First-principles data

| compound | space group | method | site moments (Pd) [μB] |
|---|---|---|---|
| PdP3O9 | Cc | DFT-r2SCAN | 0.61 |